{"compound": "RbGeF2Cl", "space_group": "P2_1/m", "system": "(0 1 0) slab, 15.0 Å film", "method": "SG4", "remark": "doubtful: it includes the strain energy of another functional's geometry", "surface energy γ [J m⁻²]": 0.10}
{"compound": "MgMnC2O6", "space_group": "R-3", "system": "neutral C vacancy, 40-atom cell", "method": "B1WC", "theoretical largest eigenvalue gap in the neighborhood of the Fermi level [eV]": 2.119, "theoretical gap between the highest occupied and lowest unoccupied levels [eV]": 0.000, "total spin magnetic moment of the cell [μB]": 16, "highest spin magnetic moment among all atomic sites [μB]": 4.533}
{"compound": "HfTi2SiO8", "space_group": "Cmm2", "system": "bismuth replacing titanium (Bi_Ti) (site 2 of 2), 1 in 4", "method": "r2SCAN+rVV10", "remark": "doubtful", "total spin magnetic moment of the cell [μB]": 0.500, "highest spin magnetic moment among all atomic sites [μB]": 0.083}
{"compound": "FeNi3S4", "space_group": "P-43m", "method": "MGGAC", "remark": "doubtful", "DOS within ~0.4 eV of E_F [states/eV per atom]": 0.567, "highest spin magnetic moment among all atomic sites [μB]": 2.716}
{"compound": "LaCu2GeSi", "space_group": "I4mm", "system": "indium replacing silicon (In_Si), 1 in 5", "method": "optPBE-vdW", "DOS within ~0.4 eV of E_F [states/eV per atom]": 0.327}
{"compound": "MgLa2O4", "space_group": "Cmce", "system": "Cu substituting for Mg, 1 in 4", "method": "DFT (PBEsol)", "total spin magnetic moment of the cell [μB]": 1, "highest spin magnetic moment among all atomic sites [μB]": 0.597}
{"compound": "Rb2NiSb2", "space_group": "Cmcm", "system": "(1 0 0) slab, 7.3 Å film", "method": "r2SCAN meta-GGA", "ionisation energy [eV]": 2.31}
{"compound": "Hf4NbC2N3", "space_group": "I4mm", "system": "neutral C vacancy (next to 2 Hf and 4 Nb), 50-atom cell", "method": "HSE06 hybrid DFT", "DOS within ~0.4 eV of E_F [states/eV per atom]": 0.247}
{"compound": "Ru4FeGa5", "space_group": "P4/mmm", "system": "(1 1 0) slab, 8.4 Å film", "method": "HSEsol", "remark": "doubtful", "workfunction [eV]": 4.85}
{"compound": "TiNbW4N6", "space_group": "Pmm2", "system": "neutral vacancy on the titanium sublattice (V_Ti), 48-atom cell", "method": "vdW-DF3-opt1", "DOS within ~0.4 eV of E_F [states/eV per atom]": 0.368}
{"compound": "Fe5Si3", "space_group": "Im-3m", "expt.": "Fe5Si3 (D8_8 (Mn5Si3 type), P63/mcm): ordered moment 1.05 μB (for Fe, 0 K, 4d site)", "method": "WC", "DOS within ~0.4 eV of E_F [states/eV per atom]": 0.620, "spin polarization P close to the Fermi level [%]": 27.85, "highest spin magnetic moment among all atomic sites [μB]": 2.387}
{"compound": "LaHS2", "space_group": "P2_1/m", "method": "DFT (PBEsol)", "minimum interatomic distance [Å]": 1.356}